At the r2SCAN + SOC level, Rb14Ba2O9 (P-3) shows a SOC-induced valence-band spin splitting of 0.00 meV, a valence-band spin-splitting coefficient α of 0.00 eV Å, a conduction band spin-splitting energy of 0.00 meV and a conduction band spin splitting parameter α_c of 0.00 eV Å. According to r2SCAN + SOC, BaCuTaS4 (P2_1/m) has a SOC-induced valence-band spin splitting of 0.00 meV, a valence-band spin-splitting coefficient α of 0.00 eV Å, a conduction band spin-splitting energy of 0.00 meV and a conduction band spin splitting parameter α_c of 0.00 eV Å.